Simulation summary

With HISS, we obtain for an O vacancy with added N near the interface of amorphous HfO2 on amorphous In2O3 (2.0 Å into the amorphous HfO2 from interface 1) (remark: one site in one model; includes a wider rearrangement of the stack; the same calculation in HSE06 missed its lab check) a +1/-1 trap level above the valence band edge of amorphous In₂O₃ of 2.77 eV.